Formula, System, Theory, Remark, ⁶⁷Zn NMR quadrupolar coupling parameter C_Q [MHz], Electric field gradient asymmetry parameter
amorphous InGaZnO4 of low density (4.75 g/cm³), "Zn atom (bonded to 4 O; 3.52 Å from the defect) at interstitial H (charge -1; as H on metal; nearest metals Ga at 1.6 Å, In at 2.2 Å, Zn at 3.5 Å, Zn at 3.8 Å and In at 4.0 Å)", r²SCAN, such values missed their lab check; a learned potential made the glass; usually not the lowest form at this charge, 22.5, 0.44